Computed values

free-standing (-111) slab of monoclinic (P21/c) HfO2 with 5 cation layers, 1 HF adsorbed on each surface per 44 Å² cell
functional: r2SCAN+rVV10
remark: not checked against measurements
mean nearest-neighbor cation–anion distance in cation layer 1 from the surface (two-face average): 2.119 angstrom
mean nearest-neighbor cation–anion distance in cation layer 2 from the surface (two-face average): 2.127 angstrom
mean nearest-neighbor cation–anion distance in cation layer 3 from the surface (two-face average): 2.125 angstrom

Si0.5Ge0.5(100)-2×1 with one Cl saturating the dangling bond of each dimer atom, etch step (*Ge)(*Si)GeCl2 → the surface without it + GeCl2(g) (GeCl2 leaving; once the site has reacted with 1 HCl), at the Ge that starts bonded to Cl at 2.17, Cl at 2.18, Si at 2.41 and Ge at 2.45 Å, whose 2.41 Å bond breaks, whose 2.45 Å bond breaks, 1.22 nm² cell
functional: r2SCAN+rVV10
remark: not checked against measurements; includes the strain of a crowded layer; one random arrangement of the alloy
reaction energy to the pre-desorption adsorbed state: 1.31 eV

Sr-Hf co-doped wurtzite GaN with 8.33% Sr and 8.33% Hf on the cation sites, stress-free, Ga40Sr4Hf4N48 SQS supercell, one configuration
functional: PBEsol
remark: the same calculation in r2SCAN+rVV10 missed its lab check
ε∞ perpendicular to c: 6.31
high-frequency relative permittivity ε∞ along c: 6.54

gaseous SiH2Br2, name: dibromosilane
functional: binary-encounter-Bethe (BEB) theory on Hartree-Fock orbitals with an ωB97M-V threshold
remark: this method missed its lab check
maximum total electron-impact ionization cross section: 11.4 Å²

Rh (Fm-3m, no. 225), Ti–Ti solute pair (both atoms on Rh lattice sites), separated by 2.89 Å, their lattice sites by 2.69 Å, 4 host atoms adjacent to both, 108-site supercell
functional: RPBE on rescaled r2SCAN geometries
remark: the same calculation in r2SCAN missed its lab check on indium's pairs in Cu and Ag; the interaction reaches far, so further shells and periodic images may matter
E_bind (> 0 attractive, < 0 repulsive): -0.350 eV

beryllium-doped 4H-SiC (P6_3mc) with [Be_Si] = 7.6×10²⁰ cm⁻³ (1.56% of that sublattice), neutral impurity under periodic boundary conditions, hexagonal-layer site surrounded by 4 C, site-symmetry group 3m, cell held at the undoped r2SCAN lattice, without spin-orbit coupling
functional: TASK on r2SCAN geometries
remark: not checked against measurements; another form is close in energy, and other methods may prefer it; its carriers are neither clearly free nor bound; the valence band edge is ill-defined
calculated mean energy of the minority-spin in-gap impurity band above the valence band maximum: 0.23 eV
calculated bottom of the dopant-induced minority-spin band in the bandgap, referenced to the top of the valence band: 0.14 eV
calculated in-gap impurity band (IB) upper edge for minority spin (VBM = 0): 0.34 eV
fractional occupancy of the in-gap impurity band in the minority-spin channel: 0.0 %
Be site-projected character of the minority-spin impurity band (IB) within the bandgap: 6 %
contribution from the neighbours of Be to the impurity band in the band gap (minority spin): 34 %

reaction 5 Ni(dmap)2(g) + 13 Al(C2H5)3(g) → Ni5Al3(s) + 10 Al(C2H5)2(dmap)(g) + 19/2 C2H4(g) + 19/2 C2H6(g), dmap: 1-dimethylamino-2-propoxide
functional: RPBE//rev-vdW-DF2
remark: this method missed its lab check, putting depositions too far uphill
reaction energy without zero-point or thermal corrections: -23.10 eV
reaction Gibbs energy at 200 °C with all gaseous species at partial pressures of 1 bar: -28.91 eV
reaction Gibbs energy at 300 °C with all gaseous species at partial pressures of 1 bar: -30.07 eV
reaction Gibbs energy at 400 °C with all gaseous species at partial pressures of 1 bar: -31.19 eV

AlN in the flat-layer P6_3/mmc-type hexagonal structure (planarity imposed), with Sr on 8.33% and Ti on 8.33% of cation sites, stress-free, Al40Sr4Ti4N48 SQS supercell, one configuration
functional: HSE06 on r2SCAN+rVV10 geometries
remark: this method missed its lab check
calculated Eg (counting any defect levels): 2.30 eV

single Br_Al defect 2.9 Å beneath the Al-terminated NiAl(100) surface
functional: rev-vdW-DF2
remark: this method missed its lab check on pure metals; the clean slab may be magnetic; run without spin, though it may be magnetic
reaction energy for substituting Br for Al, consuming HBr(g) and yielding ½ H2(g) and Al(s): 3.96 eV

Ta2O5 glass, one triplet O2 molecule
functional: PBE0-D3(BJ) on r2SCAN+rVV10 geometries
remark: not checked against measurements; a learned potential made the glass; the search can miss sites where the gas takes an electron or reacts
E_sol (most stable site, vs. free gas, < 0 if bound, median of 5 cells): 0.20 eV

clean Al(111), ordered monolayer of the phosphonic acid C10H6F17O3P (R-PO(OH)2 → RPO3H* + ½ H2, R = 1H,1H,2H,2H-perfluorodecyl), Γ = 3.63 molecules nm⁻², 1/cell
functional: optB88-vdW on rev-vdW-DF2 geometries
remark: not checked against measurements; noisy by about 0.05 eV
WF of the uncoated surface: 4.23 eV

non-crystalline In-Ga oxide of metal composition In:Ga = 3:1, Ga atom (neighbours O at 1.89, 1.91, 1.94 and 2.05 Å; H at 1.65 Å; nearest metal In at 3.15 Å; 1.65 Å from the defect) at an O vacancy holding two H (charge 0; as two H on metals; the missing O was bonded to 3 In and 1 Ga; nearest metals Ga at 2.1 Å, In at 2.2 Å, In at 2.2 Å, In at 2.3 Å and In at 3.6 Å)
functional: r2SCAN
remark: not checked against measurements; a learned potential made the glass; with the core hole its sign may differ
initial-state Ga 1s binding energy relative to the average for gallium in the defect-free film: 0.30 eV
initial-state Ga 1s core-level binding energy shift relative to the same atom in the defect-free structure: 0.14 eV

diamond cubic Si (Fd-3m), Ge on Si's site next to interstitial Si, net spin 1 μB at charge +1 and 0 μB at charge 0, in a metastable form at charge 0
functional: DD-r2SCAN + one-dimensional multiphonon theory with HSE06 coupling
remark: one charge is never the lowest (negative U); it has rearranged away from the named sites; one vibration describes it poorly; from an extrapolated curve; such values missed their lab check badly, and real capture can be far faster
direct multiphonon hole capture cross-section at 300 K, charge state 0: 3.4e-15 cm²

ordinary Ge-Ge bond with one extra O, near the interface of GeO2 with Ge(001), 1.1 Å from interface 1 on the Ge side
functional: r2SCAN
remark: one site in one model; one charge is only metastable; the same calculation in HSE06 missed its lab check
thermodynamic transition level ε(0/-2) relative to the Ge valence band maximum: 0.99 eV

non-crystalline In-Ga oxide of metal composition In:Ga = 2:1, O atom (bonded to 3 In and 1 Ga at 1.85 to 2.39 Å), quenched sample no. 7, free of defects
functional: r2SCAN with semicore states
remark: such values missed their lab check; a learned potential made the glass
¹⁷O QCC (C_Q): 2.38 MHz

β-Si3N4(0001) slab terminated by 6.0 NH2 and 6.0 NH per square nanometer of surface, C atom (in a molecule with no bond to the surface; bonded to 3 H and N; one of 6 alike) of intact adsorbed HfCp(NMe2)3, adsorbate coverage of 0.67 per nm²
functional: r2SCAN on r2SCAN+rVV10 geometries
ground-state QTAIM charge of C: 0.38 e
C Bader charge (core-hole state, incl. hole charge): -0.74 e
Bader electrons gained by the adsorbate upon core-hole creation (overestimates the charge transfer): 0.04
initial-state C 1s CLS range over like atoms (max − min): 0.19 eV

IrO2 (P42/mnm), interstitial C, most stable site, C taken from CH4 with release of H2
functional: r2SCAN+rVV10 on rescaled r2SCAN geometries
remark: not checked against measurements
energy of solution ΔE_sol (ZPE not included): 5.16 eV
ΔE_sol (with r2SCAN ZPE correction): 4.64 eV

RuO2 (P42/mnm), Ar migration by the interstitial mechanism
functional: PBEsol on rescaled r2SCAN geometries
remark: not checked against measurements; run without spin, though r2SCAN would give the crystal moments; the small cell strains the interstitial, raising its energy; reaching this path from the most stable site may cost more
migration barrier for 3D diffusion without ZPE correction: 1.41 eV
migration energy Em for three-dimensional diffusion including r2SCAN ZPE: 1.40 eV

the gas-phase protolysis W(NH2)2Br3 + NH3 → W(NH2)3Br2 + HBr
functional: transition-state theory with Eckart tunneling on PBE0-D3(BJ)//ωB97X-D3(BJ)
remark: the same calculation in ωB97M-V missed its lab check on rates; strong spin-orbit coupling is left out
log₁₀ of the second-order rate constant (cm³ molecule⁻¹ s⁻¹) in the infinite-pressure limit at 100 °C: -14.4
log₁₀ of the second-order rate constant (cm³ molecule⁻¹ s⁻¹) in the infinite-pressure limit at 200 °C: -13.8
log₁₀ of the second-order rate constant (cm³ molecule⁻¹ s⁻¹) in the infinite-pressure limit at 300 °C: -13.7
log₁₀ of the second-order rate constant (cm³ molecule⁻¹ s⁻¹) in the infinite-pressure limit at 400 °C: -13.6

reaction Si3H8* → SiH3SiHSiH3* + H* on Si-terminated PtSi(011) (axes b < a < c) precovered with 3.8 CH2CHCH2 per nm², A = 1.58 nm²
functional: RPBE//rev-vdW-DF2
remark: not checked against measurements
surface reaction energy ΔE, each adsorbate in its own cell: -0.12 eV

direct dissociation of CO* to adsorbed C and adsorbed O over Ir(100)
functional: rev-vdW-DF2
remark: this method missed its lab check
Ea from the adsorbed reactant: 2.12 eV
ETS relative to the gas-phase reactant: -0.12 eV

Hf(CH3)(ads) + H(ads) → Hf(ads) + CH4(ads) on Si-terminated HfSi(210) (axes b < c < a)
functional: rev-vdW-DF2
remark: the saddle is only one stage's, and another may be higher; DFT didn't follow the whole path
Hf-C bond length in the transition state (breaking bond): 2.27 angstrom
forming C-H bond distance at the TS: 1.48 angstrom
magnitude of the imaginary frequency at the transition state in the rigid-slab approximation: 1132 cm-1
net QTAIM charge on the adsorbate in the transition state: 0.48 e
zero-point energy contribution to the forward activation barrier: -0.02 eV

Al(CH3)2Cl* → Al(CH3)Cl* + CH3* on Al/Ir-terminated IrAl(110) with 15.6 Ir/nm² preadsorbed, A = 1.02 nm²
functional: r2SCAN+rVV10//rev-vdW-DF2
remark: the same calculation in rev-vdW-DF2 missed its lab check on clean surfaces' barriers; the clean surface's value is doubtful; further bonds break past the saddle
difference in gas-referenced transition-state energy between the covered and clean surfaces (covered − clean): -0.49 eV

single oxygen vacancy flanked by 2 N that substitute for 2 O, near the interface of amorphous HfO2 on amorphous SiO2, a-HfO2 side of interface 1, d = 0.3 Å
functional: TASK
remark: one site in one model; involves a charge at which two N have bonded as N2 or its anion; the defect moves or rebonds away from this site; includes a wider rearrangement of the stack; an unsure charge correction; the same calculation in HSE06 missed its lab check
trap energy ET − EV for the +4/0 transition, with respect to the a-HfO2 valence band: 1.63 eV

amorphous Si28B6P4O75 (BPSG, 3 B : 2 P : 14 Si), reaction P-O + HCl → P-Cl + H-O of one molecule with one P-O bond, breaking one 1.58 Å bond picked to give a low-energy product, where the target P has 4 bonds to O and the outgoing O has 1 to P and 1 to Si, meeting at 122°
functional: r2SCAN+rVV10
remark: this method missed its lab check on reaction energies; the glass is a bond-switching model; other bonds change too; the molecule splits at another bond first
free energy change of the reaction at 25 °C with every gaseous species at 1 bar: 0.43 eV
free energy change of the reaction at 400 °C with every gaseous species at 1 bar: 1.01 eV
free energy change of the reaction at 900 °C with every gaseous species at 1 bar: 1.74 eV

non-crystalline Ga-Zn oxide of metal composition Ga:Zn = 1:5, O atom (bonded to 1 Ga and 3 Zn; 2.88 Å from the defect) at interstitial H (charge -1; as H on metal; nearest metals Zn at 1.8 Å, Zn at 1.8 Å, Zn at 2.6 Å, Zn at 2.8 Å and Zn at 2.8 Å)
functional: LAK on r2SCAN geometries
remark: such values missed their lab check; a learned potential made the glass; usually not the lowest form at this charge
¹⁷O QCC (C_Q): 1.11 MHz

beta-SiC, (B_{C} + H_{i}) complex, 3C polytype, charge +1, spin 1/2, about C2v symmetry, nucleus: Si with 1 H at 1.72 Å, 3 C at 1.84 to 1.89 Å and 1 B at 2.03 Å, 2.03 Å from the atom with the most spin, mean of 2 alike
functional: HSE06
remark: probably depends on the cell's size
N↑ − N↓ in the atom's Voronoi cell: 0.001 electrons
atomic s spin population ρs (PAW sphere): -0.002 electrons
local p-channel spin population (PAW-sphere projection): -0.003 electrons
d-projected spin magnetization within the atom's PAW sphere: 0.004 electrons

ordered GeSe0.25S0.75 (P-1, no. 2), Bi_{Se}, ordered alloy
functional: r2SCAN+rVV10
bismuth Bader net charge at a total defect charge of 0: 0.03 e
bismuth Bader net charge at a total defect charge of -1: -0.10 e

hydroxylated monoclinic ZrO2(-111), with 4.5 bridging OH per nm², O atom (in C11H19O2; bonded to C, and to Zr of the surface; accepting an H bond from O; one of 2 alike) of reacted 2,2,6,6-tetramethyl-3,5-heptanedione (enol) (split into C11H19O2 (on Zr) and H (on O)), coverage 0.56 per nm²
functional: r2SCAN ΔSCF on r2SCAN+rVV10 geometries
remark: not checked against measurements; other products may be lower
core-level O 1s binding-energy shift (relative to O bonded to C in gaseous Hthd): -0.66 eV
initial-state part of the O 1s shift (relative to O bonded to C in gaseous Hthd): 0.53 eV
final-state (screening) part of the O 1s shift (relative to O bonded to C in gaseous Hthd): -1.19 eV

GaN (space group P63mc) doped with 1.2×10²¹ cm⁻³ In (2.78% of the Ga sublattice), periodic dopants in the neutral charge state, lattice vectors of the r2SCAN-relaxed undoped host, spin-orbit effects omitted
functional: HSE06 on r2SCAN geometries
remark: not checked against measurements
electron–dopant coupling strength (RMS matrix element × cell volume, Δk = 0.61 Å⁻¹, 1.21 eV from the CB edge): 43 eV Å³

the reaction NiI2* → NiI* + I* on Ni/Si-terminated NiSi(010) (axes b < a < c)
functional: harmonic transition-state theory on RPBE//rev-vdW-DF2
log10 of the forward rate constant in s⁻¹ at 200 °C: 10.8
log10 of the forward rate constant in s⁻¹ at 300 °C: 11.1
log10 of the forward rate constant in s⁻¹ at 400 °C: 11.3
log₁₀(k_−1/s⁻¹), reverse step, per site with θ = 1 for each reacting adsorbate, T = 300 °C: 9.1

a-In–Ga–Zn–O with cation ratio In:Ga:Zn = 3:2:1, In atom (with a share of the trapped electrons; neighbours O at 2.11, 2.18 and 2.21 Å; nearest metal In at 2.88 Å; 1.95 Å from the defect) at an O vacancy holding one H (charge -1; as H on metal; the missing O was bonded to 3 In; nearest metals In at 1.9 Å, In at 2.0 Å, In at 2.4 Å, In at 3.0 Å and Ga at 3.5 Å)
functional: r2SCAN ΔSCF
remark: not checked against measurements; a learned potential made the glass; metals trap two of the electrons, and in HSE06 such forms are almost never as stable as charge +1; without the cell's charged background, about 0.2 eV higher per unit of positive charge
XPS chemical shift ΔEb of the In 3d level relative to its mean in the defect-free film: -0.17 eV